1. YRhPt (space group Imma, no. 74), neutral Pt_Y, 36-atom cell: DFT (PBEsol) (remark: doubtful: it relaxed to a cell whose proportions differ from the given one's by over 8%) density of states within about 0.4 eV of the Fermi energy 0.730 states/eV per atom
2. VMo (space group Pm-3m, no. 221), Hf_V, 1 in 16: TM density of states within about 0.4 eV of the Fermi energy 0.911 states/eV per atom
3. ScRhGe (space group Pnma, no. 62), Y_Sc, 1 in 8: HSE06 hybrid DFT density of states within about 0.4 eV of the Fermi energy 0.260 states/eV per atom
4. Sc2ZrAl5 (space group I4/mmm, no. 139), neutral Zr_Sc, 32-atom cell: r2SCAN+SOC density of states within about 0.4 eV of the Fermi energy 0.460 states/eV per atom
5. double perovskite Ba2FeWO6 (space group Fm-3m, no. 225), Bi_Fe, 1 in 4: WC density of states within about 0.4 eV of the Fermi energy 0.239 states/eV per atom, spin polarization ratio near the Fermi energy -97.78 %, total spin moment ms of the cell 11 μ_B, maximum site-projected spin moment 3.597 μ_B
6. Ti3NbAl2N2 (space group P3m1), Mn substituting for Ti (site 1 of 3), 1 in 12: HSE06 hybrid DFT density of states within about 0.4 eV of the Fermi energy 0.312 states/eV per atom, spin polarization ratio near the Fermi energy -3.76 %, maximum site-projected spin moment 3.865 μ_B
7. Ru7Rh (space group P-6m2, no. 187): r2SCAN+rVV10 density of states within about 0.4 eV of the Fermi energy 0.833 states/eV per atom
8. ZrMoN2 (space group R-3), neutral Mo vacancy (site 1 of 2), 48-atom cell: DFT-LDA density of states within about 0.4 eV of the Fermi energy 0.330 states/eV per atom
9. Sr2PtZn3Ga4 (space group P-4m2, no. 115), neutral V_Sr, 30-atom cell: HSE06 hybrid DFT density of states within about 0.4 eV of the Fermi energy 0.356 states/eV per atom
10. Mn6Co5Pt (space group Immm, no. 71), neutral V_Co (site 1 of 3), 24-atom cell: HSE06 hybrid DFT density of states within about 0.4 eV of the Fermi energy 0.419 states/eV per atom, spin polarization ratio near the Fermi energy -44.16 %, total spin moment ms of the cell 59.6 μ_B, maximum site-projected spin moment 3.872 μ_B
11. Sc2Rh4Pt2B (space group I4/mmm, no. 139), neutral Pt_Rh, 36-atom cell: HSEsol density of states within about 0.4 eV of the Fermi energy 0.510 states/eV per atom
12. NiAsS (space group P213), neutral S-on-As antisite, 24-atom cell: v2-sregTM density of states within about 0.4 eV of the Fermi energy 0.536 states/eV per atom
13. Au3Zn (space group R-3m, no. 166), Pt_Au (next to 9 Au and 3 Zn), 16.7% Pt: TM density of states within about 0.4 eV of the Fermi energy 0.333 states/eV per atom
14. Cu3SbS4 (space group Pmn21), Na substituting for Sb, 1 in 4: r2SCAN meta-GGA density of states within about 0.4 eV of the Fermi energy 0.488 states/eV per atom
15. YRh2As2 (space group P4/nmm): r2SCAN+SOC density of states within about 0.4 eV of the Fermi energy 0.523 states/eV per atom
16. ZrMoSi4C6 (space group Pmm2, no. 25), Sc_Zr, 1 in 4: OFR2 density of states within about 0.4 eV of the Fermi energy 0.205 states/eV per atom
17. Ba2Mg3Ag (space group R-3m, no. 166), Zr_Ba, 1 in 8: SOGGA density of states within about 0.4 eV of the Fermi energy 0.893 states/eV per atom
18. Zr6InSb (space group Pm-3): r2SCAN meta-GGA density of states within about 0.4 eV of the Fermi energy 1.172 states/eV per atom
19. Mn2Al5 (space group R-3m, no. 166), vanadium dopant on a Mn site, 1 in 8: DFT (PBEsol) density of states within about 0.4 eV of the Fermi energy 0.576 states/eV per atom, spin polarization ratio near the Fermi energy -10.61 %, maximum site-projected spin moment 0.546 μ_B
20. Ti2NbGe2 (space group P4/mbm, no. 127), neutral Nb_Ti, 40-atom cell: DFT (PBEsol) density of states within about 0.4 eV of the Fermi energy 0.506 states/eV per atom
21. SnGe7 (space group R3, no. 146), In_Ge (site 1 of 3), 1 in 28: r2SCAN+SOC density of states within about 0.4 eV of the Fermi energy 0.199 states/eV per atom
22. HfCoIn5 (space group P4/mmm, no. 123): DFT (PBEsol) density of states within about 0.4 eV of the Fermi energy 0.478 states/eV per atom
23. Ca2Au4Ga3Sn (space group C222, no. 21), Cu_Au (site 3 of 3), 1 in 12: HSE06 hybrid DFT density of states within about 0.4 eV of the Fermi energy 0.328 states/eV per atom
24. Ag3Te (space group Pm-3m, no. 221), Pb_Ag, 1 in 24: r2SCAN meta-GGA density of states within about 0.4 eV of the Fermi energy 0.199 states/eV per atom
25. NbMo3S2Se6 (space group Cm), neutral S-on-Se antisite (site 2 of 6), 24-atom cell: GFN1-xTB (tight binding) (remark: doubtful: it relaxed to a cell whose proportions differ from the given one's by over 8%) density of states within about 0.4 eV of the Fermi energy 0.382 states/eV per atom
26. LaIr2GeP (space group P4/nmm), neutral P vacancy, 30-atom cell: DFT (PBEsol) density of states within about 0.4 eV of the Fermi energy 0.521 states/eV per atom
27. YFe4Si2 (space group P4_2/mnm, no. 136): r2SCAN meta-GGA (remark: doubtful: it relaxed to a cell whose proportions differ from the given one's by over 8%) density of states within about 0.4 eV of the Fermi energy 0.562 states/eV per atom, spin polarization ratio near the Fermi energy -28.91 %, maximum site-projected spin moment 2.607 μ_B
28. In3Ga2Te5 (space group C2/m, no. 12), Sb_In (site 1 of 2), 11.1% Sb: mBEEF density of states within about 0.4 eV of the Fermi energy 0.406 states/eV per atom
29. Pd8CdGa3 (space group P1): HSE06 hybrid DFT density of states within about 0.4 eV of the Fermi energy 0.233 states/eV per atom, excess enthalpy over a mechanical mixture of C2/m Pd2Cd and C2/m Pd2Ga -0.653 meV per atom
30. B2 CoFe, Ir_Co, 1 in 16: DFT (PBEsol) density of states within about 0.4 eV of the Fermi energy 0.900 states/eV per atom, spin polarization ratio near the Fermi energy -62.49 %, total spin moment ms of the cell 70.62 μ_B, maximum site-projected spin moment 2.774 μ_B
31. Pt2Ni3 (space group R-3m, no. 166), Au_Pt, 25% Au: r2SCAN meta-GGA density of states within about 0.4 eV of the Fermi energy 0.899 states/eV per atom, spin polarization ratio near the Fermi energy -63.62 %, total spin moment ms of the cell 5.686 μ_B, maximum site-projected spin moment 0.975 μ_B
32. Co2Si (space group Pnma), Fe substituting for Si, 12.5% Fe: optB86b-vdW density of states within about 0.4 eV of the Fermi energy 0.992 states/eV per atom, spin polarization ratio near the Fermi energy -3.46 %, total spin moment ms of the cell 8.8 μ_B, maximum site-projected spin moment 2.359 μ_B